{"formula": "fluorosilicate glass (SiOF) with 7% F (modelled as Si36F8O68)", "case": "reaction Si-F + H2O → Si-OH + HF of one molecule with one Si-F bond, at one 1.58 Å bond picked as typical, with the attacked Si bonded to F at 1.58, O at 1.60, O at 1.61 and O at 1.61 Å, and the leaving F to 1 Si, before the molecule comes", "xc": "r2SCAN+rVV10", "remark": "the glass is a bond-switching model", "Bader charge of the attacked Si [e]": 3.28, "Bader charge of the leaving F [e]": -0.85}
{"formula": "surface-fluorinated rutile-type SnO2(110) with an areal F density of 9.3 nm⁻²", "case": "reaction Sn* + 4 F* + 4 Sn(acac)2(g) → Sn vacancy + Sn(acac)4(g) + 4 SnF(acac)(g) at a top Sn atom (originally bonded to 5 O and 1 F), 1.29 nm² cell", "xc": "r2SCAN+rVV10", "remark": "this method missed its lab check on which materials etch; sensitive to the slab's thickness", "overall reaction energy per atom removed [eV]": 5.27}
{"formula": "monoclinic HfO2", "sg": "P21/c", "case": "Pb on Hf's site, net spin 0 μB at charge 0 and 1 μB at charge -1", "xc": "HSE06", "remark": "one charge is never the lowest (negative U); such barriers missed their lab check, and real ones can be far lower", "Marcus capture barrier (electron capture at charge 0) [eV]": 0.30}
{"formula": "W", "sg": "#229", "case": "point defect B_i, under 1 bar each of B2H6 and H2, if no compound forms", "xc": "r2SCAN+rVV10 on rescaled r2SCAN geometries", "remark": "the same calculation in r2SCAN missed its lab check on heats of solution", "log10 of the solubility in B atoms per host atom (100 °C)": -23.5, "log10 of the solubility in B atoms per host atom (400 °C)": -10.6, "log10 of the solubility in B atoms per host atom (800 °C)": -4.5}
{"formula": "an isolated pair of neutral N and Na atoms", "case": "lowest electronic state found, head-on collision, by centre-of-mass energy", "xc": "scalar-relativistic r2SCAN", "remark": "not checked against measurements", "distance of closest approach (at 1000 eV) [Å]": 0.2771, "distance of closest approach (at 3000 eV) [Å]": 0.1524}
{"formula": "a single Ir adatom at an A step (with a square microfacet) of Ir(111)", "xc": "RPBE", "energy at the step's foot relative to the terrace [eV]": -1.428}
{"formula": "a single Zr adatom on bare Si(100), with buckled dimers (p(2×2))", "xc": "r2SCAN+rVV10", "remark": "may depend on the cell and k-mesh", "distance to the nearest Si atom (at the easiest hop's saddle) [Å]": 2.52, "height above the clean surface's outermost atom (at the easiest hop's saddle) [Å]": 1.17, "Bader charge (at the easiest hop's saddle) [e]": 1.12, "magnitude of its Hirshfeld spin moment (at the easiest hop's saddle) [μB]": 1.12}
{"formula": "the reaction Al(N(CH3)2)(acac)* → Al(N(CH3)2)* + acac* on Al-terminated RuAl(100)", "case": "acac: acetylacetonate", "xc": "optB88-vdW//rev-vdW-DF2", "remark": "this method puts whole depositions too far uphill", "reaction energy (each species adsorbed separately) [eV]": 1.49}
{"formula": "clean Ge(100)-p(2×2) with buckled dimers", "case": "B atom (in BCl2; bonded to 2 Cl, and to Ge of the surface) of reacted BCl3 (split into BCl2 (on Ge) and Cl (on Ge)), coverage 0.78 per nm²", "xc": "r2SCAN on r2SCAN+rVV10 geometries", "remark": "other products may be lower; less sure, as electrons probably drifted into a level that the hole pulls down", "Bader charge of B (with the core hole, counting its charge) [e]": 0.10, "adsorbate's gain of Bader electrons with the core hole (which overstates the charge transfer)": 0.92}
{"formula": "VAl3", "sg": "#139", "case": "point defect Va_V, D022 structure", "xc": "PBEsol + defect scattering theory", "remark": "not checked against measurements; only the initial slope, as a whole at.% may add far less", "residual resistivity in the dilute limit (averaged over directions) [μΩ cm per at.%]": 107}
{"formula": "pristine Mo(110)", "case": "reaction C6H5* + H2 → C6H6 + H* at a full inhibitor layer of benzenethiol (bound by PhSH → C6H5* + S* + ½ H2; 2.0 per nm²), 1.54 nm² cell, gas at 10 Pa", "xc": "transition-state theory on optB88-vdW//r2SCAN+rVV10", "remark": "r2SCAN+rVV10 missed its lab check on layers' densities and losses", "Arrhenius activation energy of desorption of the gaseous product (250 °C) [eV]": 2.01, "log10 of the rate constant of desorption of the gaseous product in s⁻¹ (250 °C)": -2.0}
{"formula": "α-cristobalite SiO2(101) with 4.9 single silanols per nm²", "case": "band of the Hf-O stretch of OH bonded to Hf (mixed with the motion of the slab's own bonds; the highest in wavenumber of 3 such; one mode per cell) at the reacting site before the step Hf-O-H* + ZrCl4 → Hf-O-ZrCl3* + HCl (earlier: HfCl4 binds at O-H and loses Cl as HCl, then H2O replaces the grafted group's Cl with OH, releasing HCl (three times)), 1.6 nm² cell", "xc": "PBEsol", "mean length of the stretching bonds [Å]": 1.914}
{"formula": "InGaZnO4 in a low-density amorphous state at 5.53 g/cm³", "case": "In atom (bonded to 5 O; to 6 O without the defect; 3.65 Å from the defect) at an O vacancy (charge 0; the missing O was bonded to 2 In and 2 Zn; nearest metals In at 1.6 Å, In at 1.9 Å, Zn at 2.4 Å, Zn at 3.1 Å and Ga at 3.6 Å)", "xc": "r2SCAN", "remark": "not checked against measurements; a learned potential made the glass; with the core hole its sign may differ", "initial-state In 1s binding-energy shift (relative to its element's mean in the defect-free film) [eV]": -0.33, "initial-state In 1s binding-energy shift (relative to the same atom without the defect) [eV]": 0.07}
{"formula": "the aqueous cleavage of the Si-N bond of Si(NH2)F2-NH2 (a cluster model of silicon nitride) by water", "case": "3 further explicit waters, in pure water, associative path", "xc": "ωB97M-V/C-PCM//B3LYP-D4", "remark": "this method missed its lab check", "Gibbs energy of the reactant complex relative to the separated reactants (25 °C) [kJ/mol]": 24.5, "Gibbs energy of the first intermediate relative to the separated reactants (adduct, 25 °C) [kJ/mol]": 37.9, "Gibbs energy of the second intermediate relative to the separated reactants (adduct, 25 °C) [kJ/mol]": 48.1, "Gibbs energy of the third intermediate relative to the separated reactants (adduct, 25 °C) [kJ/mol]": -27.1, "Gibbs energy of the fourth transition state relative to the separated reactants (Si-N breaks, 25 °C) [kJ/mol]": -10.2, "Gibbs energy of the product complex relative to the separated reactants (25 °C) [kJ/mol]": -71.6}
{"formula": "gaseous SnCl4(NMe3)⁺", "case": "doublet, in loosely held pieces, cation of: tetrachloro(trimethylamine)tin", "xc": "ωB97X-D3(BJ)", "shortest Sn-Cl distance [Å]": 2.247, "Sn-N distance [Å]": 4.131}
{"formula": "bare NiSi(010), in the setting Pnma, whose b is the shortest axis", "case": "C atom (in C4F5; bonded to 2 C, and to Ni of the surface) of reacted hexafluorobutadiene (split into C4F5 (on Ni and Si) and F (on Si)), coverage 0.89 per nm²", "xc": "RPBE ΔSCF on r2SCAN+rVV10 geometries", "remark": "its lab check passed, but had no case like this; the thin slab distorts; the surface is metastable, as it has a lower form; other products may be lower", "core-level C 1s binding energy (from the Fermi level, calibrated to one measured line) [eV]": 283.15}